Calculated properties

When BaRu2O5 (#65) is calculated with r²SCAN, the bulk modulus is 183 GPa.